Simulation summary

HSE06 gives Mn4Pd3Ni (#139) a density of states within about 0.2 eV of the Fermi level of 0.235 states/eV per atom, a spin polarisation near the Fermi level of -4.70 % and a largest spin moment on one atom of 4.252 μB.